First-principles data

rev-vdW-DF2//r2SCAN+rVV10 run on α-quartz SiO2(10-10) with 7.6 vicinal silanols per nm², after adsorbing 6.1 HF per nm², reaction HF(g) → HF(surface, split or whole), in-plane supercell area: 1.31 nm2 (remark: not checked against measurements) finished: mean energy of reaction for building up this coverage from zero = -0.75 eV, mean energy of reaction for raising the coverage from 4.6 per nm² to this value = -0.69 eV
RPBE on rescaled r2SCAN geometries run on Al [No. 225], freestanding nanowire (growth direction [111], diameter 2.41 nm), 199 atoms in one repeat length finished: g(EF), electronic density of states per atom at the Fermi level = 0.427 states/(eV atom)
r2SCAN+rVV10 with HSE06 band edges run on α-As2Se3, W replacing As, site 4e (3 × Se, mean bond length 2.43 Å) (remark: a lower state may be missing) finished: zero-phonon line (ZPL) for electron capture at q = +2 = 1.35 eV, reorganisation energy λ for electron capture by a centre of charge +2 = 0.38 eV, average phonon energy for electron capture in charge state +2 = 12 meV, HR factor S, lower limit (e⁻ capture, charge state +2) = 30.6, classical energy barrier to non-radiative electron capture by the defect in charge state +2 = 0.61 eV, free-to-bound emission linewidth at room temperature (electron capture in charge state +2) = 0.33 eV
HSE run on β-Ga2O3 [C2/m], N on O's site next to interstitial Ga, charge +1, spin 1/2, on the O site with 3 Ga at a mean 1.87 Å, about Cs symmetry, nucleus: Ga with 3 O at 1.85 to 1.95 Å, 1 N at 1.96 Å and 1 Ga at 2.52 Å, part of the defect and with the most spin (remark: this charge is never the stable one; the isotropic part lacks core polarization) finished: gallium-69 hyperfine parameter along the principal axis of weakest coupling = 1767 MHz, ⁶⁹Ga principal hyperfine coupling constant (second largest in magnitude) = 1771 MHz, ⁶⁹Ga principal hyperfine coupling constant (largest in magnitude) = 1959 MHz
ωB97M-V/SMD//B3LYP-D4 run on the fourth intermediate in the aqueous cleavage of the Si-O bond of Si(NH2)2(OH)-OSiH3 (a cluster model of silicon oxynitride) by two HF, 3 further explicit waters, etchant at 1 mol/L, its parts already together, associative path; at this point: adduct finished: Si(central)–O(leaving) Wiberg index = 0.40, charge of the central Si in Knizia's intrinsic atomic orbital scheme = 1.84 e, IAO atomic charge on the departing O atom = -0.86 e, Wiberg bond order (WBO) of the new silicon–fluorine bond = 0.49
r²SCAN run on zirconium at the coincidence interface joining Ru(0001) to bcc Ta(110), 1 solute per 0.76 nm², 6:5 surface unit cell match, twist angle 19.5°, Ta strain 0.2% and -1.8% (remark: not checked against measurements; an idealized interface, with no sites tried inside the Ta) finished: segregation energy at the preferred site with respect to the substitutional position in bulk Ru (negative = exothermic) = -0.29 eV
HSE06//r2SCAN+rVV10 run on a rearranged form of amorphous Si3N4 with NH2 and NH, after adsorbing 0.9 HCl per nm², 1.16 nm² cell (remark: a rebuilt layer, which a real surface needn't reach; one patch of a glass that a learned potential made; the starting surface has a lower form) finished: vacuum potential energy step change from the unmodified surface, relative to the deep-slab potential = -0.10 eV
r2SCAN-D4//ωB97X-D3(BJ) run on gas-phase ion-pair formation e⁻ + Ti(NMe2)3(O2CH) → Ti(NMe2)3⁺ + O2CH⁻ + e⁻ (remark: not checked against measurements) finished: reaction threshold energy from thermochemistry at 0 K = 7.10 eV
rev-vdW-DF2 on r2SCAN+rVV10 geometries run on Si42C10O64 model of amorphous silicon oxycarbide containing 9 at.% carbon and no hydrogen, reaction Si-C + HBr → Si-Br + H-C of one molecule with one Si-C bond, reaction at Si having 3 Si–O and 1 Si–C bonds, cleaving a representative 1.89 Å bond to C that is 4-fold coordinated by Si at 107°, 114° and 117° to the cleaved bond (remark: the same calculation in r2SCAN+rVV10 missed its lab check on reaction energies; the glass is a bond-switching model; the molecule splits at another bond first) finished: energy change on reaction, starting from the free gas and the gas-free glass (negative when favoured) = 2.38 eV
RPBE run on a 4-atom Bi cluster on Ir(111), unreacted with the surface (remark: the same calculation in r2SCAN+rVV10 missed its lab check) finished: E(heaped or upright) − E(flat-lying) = 2.63 eV
r²SCAN run on a-InGaZnO (In:Ga:Zn = 3:2:1), Ga atom (bonded to 4 O; 3.91 Å from the defect) at an O vacancy holding one H (charge +1; as H on metal; the missing O was bonded to 1 In and 2 Ga; nearest metals Ga at 1.7 Å, Ga at 2.1 Å, In at 2.5 Å, Ga at 3.0 Å and Zn at 3.6 Å) (remark: not checked against measurements; a learned potential made the glass; without the cell's charged background, about 0.2 eV higher per unit of positive charge; with the core hole its sign may differ) finished: initial-state Ga 1s binding energy relative to the average for gallium in the defect-free film = 0.16 eV, initial-state Ga 1s core-level binding energy shift relative to the same atom in the defect-free structure = -0.12 eV
HSE06 on r2SCAN geometries run on InGaZnO4, oxygen recoil atom, Ga/Zn-ordered layered cell with b shortest and c longest, coordinated by 1 Ga and 3 In, 182-atom cell, 0 K, kick direction [-0.05 1 0.05], 39° off the closest bond direction, missing the O atom 3.3 Å downrange by 0.5 Å, one MD trajectory at 15.7 eV recoil energy (remark: not checked against measurements; may depend on the k-points and the cell's size) finished: E_stored (relaxed defect configuration) = 6.33 eV
DD-r2SCAN run on monoclinic HfO2, complex of Sc replacing Hf and a vacancy on the O sublattice, 4-fold Hf-coordinated O site, mean distance 2.20 Å, total magnetic moment 1 μB for q = 0 and 0 μB for q = -1, metastable configuration for q = 0 (remark: the host also self-traps holes; such values missed their lab check) finished: vertical emission energy for radiative hole capture at charge state -1 = 3.50 eV, vertical photoionization energy for hole emission from charge state 0 = 5.51 eV
GGA-PBEsol run on a single W adatom on Cu(100) with a quarter monolayer of C (remark: not checked against measurements; a lower site may have been missed; the adatom is metastable, as it's lower once it enters or rearranges the surface; functionals disagree on its spin; the added element's arrangement is assumed) finished: Ed (hopping, easiest direction) = 0.586 eV
r2SCAN molecular dynamics run on clean Mo(110) surface after addition of 3.6 N/nm², recoil ejection of Mo from the surface, kick along the outward normal to Mo, 10 Mo-Mo and 1 Mo-N bonds to the surface, 1.08 Å below the highest atom, 0.84 nm² cell at 0 K, one trajectory at 11.49 eV recoil finished: kinetic energy of Mo along the surface normal at t = 100.73 fs = 2.16 eV, kinetic energy of Mo along the surface normal at t = 131.6 fs = 1.00 eV, kinetic energy of Mo along the surface normal at t = 170.08 fs = 0.53 eV, kinetic energy of Mo along the surface normal at t = 226.22 fs = 0.35 eV
DD-PBE0 on HSE06 geometries run on zincblende GaP, complex of Mg replacing Ga and a vacancy on the P sublattice, charge -3, spin 1/2, about Cs symmetry, nucleus: P with 4 Ga at 2.33 to 2.43 Å, 2.43 Å from the atom with the most spin, mean of 2 alike finished: atomic spin population (Voronoi partitioning) = 0.029 electrons